Simulation summary

* amorphous phase of In-Ga-Zn-O with 10:1:1 cation stoichiometry, O atom (neighbours In at 2.15 Å (which has 3 O), In at 2.17 Å (5 O), In at 2.19 Å (5 O), In at 2.37 Å (6 O); 2.45 Å from the defect) at an O vacancy (charge 0; the missing O was bonded to 3 In; nearest metals In at 1.5 Å, In at 1.9 Å, In at 2.6 Å, In at 3.0 Å and In at 3.5 Å), broadening width 1 eV, energies corrected to reproduce the experimental peak in ZnO: LAK with a full core hole on r2SCAN geometries (remark: such values missed their lab check; a learned potential made the glass) E_onset (O K-edge, σ = 0.25 Mb) 531.19 eV, O K-edge XAS centroid (528–548 eV) 538.10 eV, oxygen K-edge absorption peak energy (1st of 2 peaks) 533.5 eV, energy of the 2nd of 2 maxima in the oxygen K-edge X-ray absorption spectrum 538.4 eV
* amorphous InGaZnO4 of low density (5.53 g/cm³), O atom (neighbours Ga at 1.85 Å (which has 4 O), Zn at 1.94 Å (5 O), In at 2.13 Å (6 O)), defect-free, quenched sample 1, 1 eV broadening, energy scale calibrated to ZnO's measured peak: r2SCAN with a full core hole (remark: such values missed their lab check; a learned potential made the glass) E_onset (O K-edge, σ = 0.25 Mb) 531.72 eV, O K-edge XAS centroid (528–548 eV) 538.33 eV, oxygen K-edge absorption peak energy (1st of 2 peaks) 534.6 eV, energy of the 2nd of 2 maxima in the oxygen K-edge X-ray absorption spectrum 537.8 eV